Computed values

Q: What does SCAN+rVV10 give for the (10-10) surface of Ru5Ir in P-62m (8.1 Å film)?
A: The work function is 4.5 eV.

Task: estimate the OFR2 result for the (100) surface plane of Pd-Sn compound Pd5Sn in No. 12 (16.5 Å film).
Answer: work function 4.5 eV

Task: estimate the r²SCAN result for a (001) film of Au6Cu5In (about 13 Å thick ({110} on the underlying cubic axes)).
Answer: work function 5.0 eV

Q: What does optPBE-vdW give for the (11-20) surface plane of hafnium gold tin nitride (Hf4AuSnN2) in No. 187 (4.8 Å film)?
A: The work function is 3.8 eV.

Q: What does r²SCAN give for the (001) surface plane of Mo-Ir compound MoIr2 in No. 141 (5.8 Å film)?
A: The work function is 5.0 eV.

Task: estimate the PBEsol result for the (001) surface plane of Rh-Pt-Pd compound RhPtPd4 in No. 12 (8.4 Å film).
Answer: work function 5.4 eV

Task: estimate the rMS-RPBEl result for the (110) surface plane of V-Cr-Mn compound VCr2Mn in No. 216 (4.0 Å film) (remark: doubtful: the cells may be in different spin or electronic states, so their differences needn't come from the stated change).
Answer: work function 4.3 eV

Task: estimate the HSE06 result for the (110) surface plane of Zr-Ta-Fe compound Zr2TaFe in No. 99 (10.9 Å film).
Answer: work function 4.1 eV

Task: estimate the PBEsol result for the (110) surface plane of lithium scandium palladium germanide (LiScPdGe) in No. 216 (4.4 Å film).
Answer: work function 3.2 eV

Task: estimate the HSE06 result for the (101) surface plane of Zr-Fe-Cu compound Zr3Fe2Cu in No. 123 (8.9 Å film).
Answer: work function 3.5 eV

Q: What does r²SCAN give for a slab model of the (10-10) surface of titanium zinc nitride (Ti2ZnN) (about 13 Å thick)?
A: The work function is 3.9 eV.

Task: estimate the HSE06 result for the (001) surface plane of Y-Cu-Zn compound Y3Cu2Zn4 in No. 12 (7.6 Å film).
Answer: work function 3.6 eV

Q: What does PBEsol give for the (10-11) surface plane of titanium carbide (Ti4C) in No. 166 (5.1 Å film)?
A: The work function is 3.8 eV.

Q: What does optPBE-vdW give for the (11-20) surface plane of lanthanum iron silicide (LaFe2Si) in No. 166 (4.0 Å film)?
A: The work function is 3.8 eV.

Q: What does PBEsol give for the (110) surface of Pd7Al3 in C2/m (15.4 Å film)?
A: The work function is 4.7 eV.

Q: What does LDA give for the (001) surface plane of Ir-Rh-Al compound Ir2RhAl8 in No. 71 (11.4 Å film)?
A: The work function is 4.6 eV.

Q: What does HSE12s give for the (100) surface plane of Pt-Cu-Sn compound Pt4CuSn in No. 12 (8.8 Å film)?
A: The work function is 5.1 eV.

Task: estimate the r²SCAN result for the (11-20) surface plane of Ba-Mg-Ag-Zn compound BaMg2Ag4Zn in No. 166 (11.5 Å film).
Answer: work function 3.4 eV

Q: What does HSE06 give for the (110) surface plane of Ti-Ta-Nb-Ru compound TiTaNbRu3 in No. 99 (8.6 Å film)?
A: The work function is 4.7 eV.

Q: What does HSE06 give for the (110) surface plane of Heusler VNi2Al (6.1 Å film)?
A: The work function is 4.5 eV.

Q: What does vdW-DF-C09 give for the (001) surface plane of K2OsBr6 (potassium hexabromoosmate) in No. 12 (17.8 Å film)?
A: The work function is 4.9 eV.

Q: What does PBEsol give for the (110) surface of BSi2P in I-42d (8.8 Å film)?
A: The work function is 4.8 eV.

Task: estimate the PBEsol result for a slab model of the (110) surface of Mg-Sc-Pd compound MgSc3Pd2 (about 12 Å thick, with Cd for the outermost Mg).
Answer: work function 3.6 eV

Q: What does PBEsol give for the (100) surface plane of Sr-Pd-Ag compound Sr2Pd2Ag in No. 127 (11.1 Å film)?
A: The work function is 2.5 eV.